ordered SiSe0.75S0.25 (C2); HSE06 hybrid DFT (remark: doubtful: it includes the strain energy of another functional's geometry); ΔE_mix vs. C2/m SiS and C2/m SiSe 0.211 meV per atom